Computed values

compound, symmetry, method, remark, ΔHf [eV atom⁻¹]
In2Ir, No. 225, HSE, doubtful: it includes the strain energy of another functional's geometry, -0.27